Simulation summary

α-alumina (R-3c), Ti atom occupying an Al lattice site neighboring a Zn atom occupying an Al lattice site
functional: r²SCAN
minimum energy found with respect to the nearest pair for charge 0 and defect–defect distance 3.85 Å: 0.33 eV

YTi2O5 (Pmmn), (010) surface, ending in O over Ti, from the bulk band edges
functional: r²SCAN
conduction band minimum below the vacuum level: 2.47 eV